DFT results

[HSE06@PBE] monoclinic Hg4TeSO8 in #3: computed energy gap = 2.10 eV
[HISS] GeS2 in Fdd2, I substituting for S (site 2 of 3), 1 in 24 (remark: doubtful): computed width of the largest electronic gap close to E_F = 1.328 eV; vs measured: undoped GeS2 (phase not stated): band gap 3.4 eV
[r2SCAN] trigonal ordered YPt2In0.5Al0.5 in #164, (10-10) slab, film thickness 11.5 Å: density of electronic states g(E) within roughly 0.2 eV on either side of the Fermi level = 0.490 states/eV per atom
[SevenNet-l3i5 (machine-learned potential)] hexagonal magnesium iridium palladium germanide Mg4IrPdGe2 in #187, neutral palladium vacancy, relative to the pure elements, supercell of 32 atoms: formation energy = 2.32 eV